Simulation summary

PET-OMAD-S (machine-learned potential) run on trigonal Sr2Ag6In (space group P-3m1, trigonal) finished: bulk modulus B = 59 GPa
MACE-MPA-0 (machine-learned potential) run on hexagonal YAgAl (space group P-6m2, hexagonal) finished: bulk modulus B = 65 GPa
PET-MAD-S 1.6 (machine-learned potential) run on orthorhombic MgHg2S3 (space group Cmc21, orthorhombic) finished: bulk modulus B = 55 GPa
vdW-DF3-opt2 run on orthorhombic SrCa2Te3 (space group Immm, orthorhombic) finished: bulk modulus B = 39 GPa
PBEsol run on rhombohedral RhPt2Al4 (space group R-3m, rhombohedral) finished: bulk modulus B = 175 GPa
HSE06 run on cubic Mg4Pt4ZnIn3 (space group P-43m, cubic) finished: bulk modulus B = 86 GPa
Stillinger-Weber (force field) run on Zn4STe3 (space group I-42m) finished: bulk modulus B = 77 GPa
r²SCAN run on monoclinic YSn (space group P21/m, monoclinic) finished: bulk modulus B = 69 GPa
PBEsol run on monoclinic CoPt3Ni2 (space group C2/m, monoclinic) finished: bulk modulus B = 253 GPa
SevenNet-0 (machine-learned potential) run on monoclinic Si6CSn2Ge3 (space group C2, monoclinic) finished: bulk modulus B = 74 GPa
PBEsol run on tetragonal Ta4NbGe3 (space group I4/mcm, tetragonal) finished: bulk modulus B = 208 GPa
SevenNet-0 (machine-learned potential) run on trigonal RbScHgF6 (space group P312, trigonal) finished: bulk modulus B = 24 GPa